{"compound": "NiRhBO5", "space_group": "Cc, no. 9", "system": "(110) face, top layer Ni, then O, from the bulk band edges", "method": "HSE06", "ionization energy [eV]": 7.69}
{"compound": "BiZrO4", "space_group": "P-1", "system": "(01-1) surface, ending in O over O and O, from the bulk band edges", "method": "r²SCAN", "ionization energy [eV]": 6.16}